According to r2SCAN + spin-orbit coupling, orthorhombic YRhGe2 (space group Immm) (remark: The undoped crystal's own electrons and holes change the coefficient by 10 μV/K or more up to 10²¹ per cm³ at 300 K, up to 10²¹ at 600 K and up to 10²¹ at 900 K, and the second set's often at heavier doping and lower temperature too. Those values, of which some even have their sign reversed, hang on the overlap, and on giving electrons and holes the same relaxation time) has an undoped conductivity σ divided by scattering time τ at 300 K of 210 ×10¹⁸ per Ω m s, an undoped conductivity σ divided by scattering time τ at 600 K of 210 ×10¹⁸ per Ω m s and an undoped conductivity σ divided by scattering time τ at 900 K of 210 ×10¹⁸ per Ω m s.